First-principles data

Q: What does BEEF-vdW give for Al1 Ca5 Pb4 (P4/mmm, no. 123) (at 1 GPa)?
A: The near-Fermi-level density of states (DOS, window half-width ≈ 0.2 eV) is 0.399 states/eV per atom.

Q: What does PBEsol give for AlB2-type VB2 (P6/mmm)?
A: The near-Fermi-level density of states (DOS, window half-width ≈ 0.2 eV) is 0.394 states/eV per atom and the ⟨v$_{F}$⟩ is 5.022 10⁵ m/s.

Task: estimate the r²SCAN result for Mo1 Pd1 (Pmma, no. 51).
Answer: near-Fermi-level density of states (DOS, window half-width ≈ 0.2 eV) 0.758 states/eV per atom and ⟨v$_{F}$⟩ 3.862 10⁵ m/s

Task: estimate the r2SCAN+rVV10 result for Ag3 Nb1 (P4/nmm, no. 129) (-1.5% uniaxial strain parallel to [001]).
Answer: near-Fermi-level density of states (DOS, window half-width ≈ 0.2 eV) 0.425 states/eV per atom, strain energy 1.387 meV atom⁻¹ and uniaxial tensile stress (negative in compression) -1.614 GPa

Q: What does WC give for Al2 U1 (Fd-3m, no. 227) (+0.8% uniaxial strain parallel to [001])?
A: The near-Fermi-level density of states (DOS, window half-width ≈ 0.2 eV) is 1.744 states/eV per atom, the spin polarisation in the vicinity of the Fermi level is 33.96 % and the max. atomic spin moment m$_{s}$ is 1.926 Bohr magnetons.

Q: What does r²SCAN give for Ge1 Ni5 Pb1 (P4/mmm, no. 123) (fixed Pt$_{5}$PbGe cell)?
A: The near-Fermi-level density of states (DOS, window half-width ≈ 0.2 eV) is 0.483 states/eV per atom, the modulus of rigidity (Hill average) is 19.56 GPa, the E$_{Hill}$ is 47.35 GPa, the elastic constant C$_{11}$ is 66.56 GPa, the elastic constant C$_{12}$ is 23.03 GPa and the elastic constant C$_{13}$ is 8.55 GPa.

Q: What does SCAN+rVV10 give for Hf2 In1 Te4 (P2/m, no. 10) (+2% uniaxial strain parallel to [010])?
A: The near-Fermi-level density of states (DOS, window half-width ≈ 0.2 eV) is 0.408 states/eV per atom.

Q: What does SCAN give for Bi2 Ga1 In2 P1 (I-4m2, no. 119) (under +1.2% shear between [001] and [110])?
A: The near-Fermi-level density of states (DOS, window half-width ≈ 0.2 eV) is 0.077 states/eV per atom.

Task: estimate the SCAN result for α-Ta$_{2}$C.
Answer: near-Fermi-level density of states (DOS, window half-width ≈ 0.2 eV) 0.221 states/eV per atom and ⟨v$_{F}$⟩ 4.989 10⁵ m/s

Q: What does r2SCAN+rVV10 give for Y3CoAl3Si2 (P-62m)?
A: The near-Fermi-level density of states (DOS, window half-width ≈ 0.2 eV) is 0.261 states/eV per atom.

Q: What does OFR2 give for Cu1 P1 Pt1 Te2 (Cmc2$_{1}$, no. 36) (-1% biaxial strain parallel to (100))?
A: The near-Fermi-level density of states (DOS, window half-width ≈ 0.2 eV) is 0.214 states/eV per atom.

Q: What does optB88-vdW give for Pt1 S2 Se2 Ta1 (P2/m, no. 10) (at 8 GPa)?
A: The near-Fermi-level density of states (DOS, window half-width ≈ 0.2 eV) is 0.569 states/eV per atom.

Task: estimate the PBEsol result for Mn2 Ni3 Pt2 (Cmmm, no. 65).
Answer: near-Fermi-level density of states (DOS, window half-width ≈ 0.2 eV) 1.494 states/eV per atom, spin polarisation in the vicinity of the Fermi level -6.89 % and max. atomic spin moment m$_{s}$ 0.791 Bohr magnetons

Task: estimate the HSE03 result for Ir1 Ni3 Si4 Zr2 (P-4m2, no. 115).
Answer: near-Fermi-level density of states (DOS, window half-width ≈ 0.2 eV) 0.263 states/eV per atom

Task: estimate the r²SCAN result for Rh2Al2Sn (P-3m1).
Answer: near-Fermi-level density of states (DOS, window half-width ≈ 0.2 eV) 0.407 states/eV per atom, modulus of rigidity (Hill average) 66.89 GPa, E$_{Hill}$ 175.8 GPa, elastic constant C$_{11}$ 257.2 GPa, elastic constant C$_{12}$ 107.3 GPa and elastic constant C$_{13}$ 109.1 GPa

Task: estimate the r²SCAN result for Ca2 Co1 Cu2 O2 S2 (I4/mmm, no. 139) (fixed Sr$_{2}$Cu$_{2}$CoO$_{2}$S$_{2}$ cell) (remark: doubtful: the average over energy may be far from the value at the Fermi level itself, and can even change the other way).
Answer: near-Fermi-level density of states (DOS, window half-width ≈ 0.2 eV) 0.264 states/eV per atom

Task: estimate the PBEsol result for Co4 Ga3 Zn1 (R-3m, no. 166).
Answer: near-Fermi-level density of states (DOS, window half-width ≈ 0.2 eV) 0.337 states/eV per atom

Q: What does r²SCAN give for Ga1 In1 Sb2 (P4/mmm, no. 123)?
A: The near-Fermi-level density of states (DOS, window half-width ≈ 0.2 eV) is 0.540 states/eV per atom and the ⟨v$_{F}$⟩ is 8.983 10⁵ m/s.

Q: What does vdW-DF-cx give for Al1 Cu3 Ni1 (I4mm, no. 107)?
A: The near-Fermi-level density of states (DOS, window half-width ≈ 0.2 eV) is 0.436 states/eV per atom.

Q: What does rSCAN give for Pt2Si (I4/mmm) (-2% uniaxial strain along [110])?
A: The near-Fermi-level density of states (DOS, window half-width ≈ 0.2 eV) is 0.227 states/eV per atom and the ⟨v$_{F}$⟩ is 11.66 10⁵ m/s.

Task: estimate the r²SCAN result for Au2 Cu1 La2 Pt3 (Cm, no. 8).
Answer: near-Fermi-level density of states (DOS, window half-width ≈ 0.2 eV) 0.300 states/eV per atom

Task: estimate the PBEsol result for Au1 Ba1 Ga1 Zn2 (I4mm, no. 107).
Answer: near-Fermi-level density of states (DOS, window half-width ≈ 0.2 eV) 0.535 states/eV per atom, modulus of rigidity (Hill average) 15.81 GPa, E$_{Hill}$ 43.76 GPa, elastic constant C$_{11}$ 109.2 GPa, elastic constant C$_{12}$ 22.62 GPa and elastic constant C$_{13}$ 54.22 GPa

Q: What does LDA give for Ge1 Ni2 Pt3 Si4 (Amm2, no. 38)?
A: The near-Fermi-level density of states (DOS, window half-width ≈ 0.2 eV) is 0.445 states/eV per atom.

Task: estimate the HSE06 result for Y4Ir3Au (P4/mmm) (at 6 GPa) (remark: doubtful).
Answer: near-Fermi-level density of states (DOS, window half-width ≈ 0.2 eV) 0.332 states/eV per atom

Task: estimate the HSE12+SOC result for V2NbGa2 (P4/mbm) (-0.8% uniaxial strain along [110]).
Answer: near-Fermi-level density of states (DOS, window half-width ≈ 0.2 eV) 0.330 states/eV per atom

Task: estimate the PBEsol result for Au1 F6 Pt1 (R-3, no. 148) (at 4 GPa) (remark: doubtful: a missing or small moment may come from starting with too little spin, or none).
Answer: near-Fermi-level density of states (DOS, window half-width ≈ 0.2 eV) 1.154 states/eV per atom

Task: estimate the r2SCAN+SOC result for Mn3 Si1 (Fm-3m, no. 225).
Answer: near-Fermi-level density of states (DOS, window half-width ≈ 0.2 eV) 0.452 states/eV per atom, max. atomic spin moment m$_{s}$ 1.694 Bohr magnetons and largest magnitude of the atomic orbital moment μ$_{L}$ 0.016 Bohr magnetons
As measured, it has an ordered moment of 1.72 μB (DO3, for Mn, B site).

Task: estimate the LDA result for Y2TiAu6 (P6/mmm) (remark: doubtful).
Answer: near-Fermi-level density of states (DOS, window half-width ≈ 0.2 eV) 0.877 states/eV per atom

Q: What does SOGGA give for Sc4PdNi3 (R-3m) (-1% biaxial strain in the (0001) plane)?
A: The near-Fermi-level density of states (DOS, window half-width ≈ 0.2 eV) is 0.670 states/eV per atom, the strain energy is 2.119 meV atom⁻¹ and the avg. in-plane stress (+ = tension) is -2.100 GPa.

Q: What does LDA (VWN) give for Al3 Co1 Cu2 (P-3m1, no. 164) (fixed PtCu$_{2}$Al$_{3}$ cell)?
A: The near-Fermi-level density of states (DOS, window half-width ≈ 0.2 eV) is 0.316 states/eV per atom.

Q: What does optB88-vdW give for S3 Se3 Sn2 Ta1 (P3m1, no. 156) (fixed TaPt$_{2}$S$_{3}$Se$_{3}$ cell)?
A: The near-Fermi-level density of states (DOS, window half-width ≈ 0.2 eV) is 0.235 states/eV per atom.

Q: What does HSE06+D3(BJ) give for 3R-NbS$_{2}$ (R3m, no. 160) (at 1 GPa)?
A: The near-Fermi-level density of states (DOS, window half-width ≈ 0.2 eV) is 0.654 states/eV per atom and the ⟨v$_{F}$⟩ is 3.213 10⁵ m/s.